Simulation summary

TaW3B4 (No. 6), (10-1) slab by GGA-PBEsol => surface formation energy 3.33 J m⁻²
Cs3Li2MgPSeS (No. 11) by rev-vdW-DF2 => formation enthalpy -1.06 eV per atom
LaTi7N8 (Fm-3m) by r²SCAN => formation enthalpy -1.66 eV per atom
NiSiO3 (R-3) by HSE => theoretical E_g (direct) 5.37 eV
PtSbAs (No. 29) by HSE => theoretical E_g (direct) 0.81 eV, theoretical E_gap with SO coupling 0.38 eV
KCu2Au3 (No. 191), (11-21) slab by r2SCAN+rVV10 => vacuum work function 3.93 eV
Ti4Ta2O13 (C2/m) by r²SCAN => crystal density 5.25 g/cm3, energy relative to the most stable decomposition products 30 meV/atom, E_coh per atom 6.98 eV per atom
Pt5Al2Ge (Pbam) by r²SCAN => incompressibility 201 GPa